unsupported (110) slab of rutile TiO2 (space group P42/mnm) containing 6 cation layers, 2 Lu_Ti and 1 V_O in a bare 2×1 cell of 38 Å², dopants in the first subsurface cation layer / PBEsol on r2SCAN+rVV10 geometries (remark: the same calculation in r2SCAN+rVV10 missed its lab check) / E(Lu at site) − E(Lu at mid-film), negative if favorable: -0.486 eV per Lu